DFT results

Crystal  Space group  Functional  Remark  E_f [eV/atom]
Nb₂Se₃SBr₄  Cm, monoclinic  rev-vdW-DF2  doubtful: it includes the strain energy of another functional's geometry  -0.95
GaIn₄Sb₃P₂  Imm2, orthorhombic  rSCAN  doubtful: it includes the strain energy of another functional's geometry  -0.26
MgZnV2F10  C2  PBEsol  -  -2.79
CoNi6  C2/m  PBEsol  -  0.00